MnCuP (P-62m)
functional: r²SCAN
incompressibility: 103 GPa